a-SiO$_{2}$ (4.1 OH/nm²), surface O atom (bonded to Si, and to Si of the adsorbate; 0.4 Å below the adsorbate-free surface's top heavy atom) beside the adsorbed product of the step O-SiHCl2* + H2O → O-SiHCl(OH)* + HCl (earlier: SiHCl3 binds at O-H and loses Cl as HCl), adsorbate coverage of 0.69 per nm² by r²SCAN+rVV10 (remark: one small patch, and a learned potential made the glass; the surface is metastable, as it has a lower form; the product may have lower forms) => bonded O–Si distance 1.61 Å, surface–adsorbate O–Si bond length 1.62 Å